Simulation summary

Formula, Space group, Theory, Result
cubic Sc₆Ga₂C, Fm-3m, r2SCAN, Curie temperature (Tc) 48 K; T_ord (mean field) 62 K; Weiss temperature θW 59 K; energy width of the spin-wave spectrum 310 meV
orthorhombic Ba(BrO₃)₂, Fdd2, r2SCAN, me* 2.90 m_0
hexagonal V₄IrGaC₂, P-6m2, r2SCAN, "intraband plasma frequency 3.39 eV; rms electron group velocity at EF 3.18 ×10⁵ m/s; figure of merit ρ0λ 14.6 ×10⁻¹⁶ Ω m²; ωp,min 1.96 eV; largest principal value of ωp 3.91 eV; ρ × λ (best axis) 11.4 ×10⁻¹⁶ Ω m²"
C11H12O5, Cc, HSE06, computed bandgap 4.8 eV